DFT results

When the reaction SiH2(g) + Cl* → SiH2Cl* (insertion in a surface bond) at a surface Ge atom next to Si on Cl-covered Si(001)-2×1 (2.36 nm² cell) is calculated with HSE06-D3(BJ)//r2SCAN+rVV10 (remark: not checked against measurements; a higher saddle may lie on the way; a lower path may exist; a structure isn't fully relaxed), the transition state energy with respect to the isolated reactants is -0.86 eV.
We ran r2SCAN+rVV10 on one H2 molecule in Al2SiO5 in non-crystalline form (remark: not checked against measurements; a learned potential made the glass) and found that its activation energy for permeation, from the gas phase to the top of the easiest path through the glass (median of 5 cells) is 1.28 eV and its ZPVE-corrected permeation energy barrier (top of the easiest percolation path through the glass, free gas taken as zero, median over 5 cells) is 1.44 eV.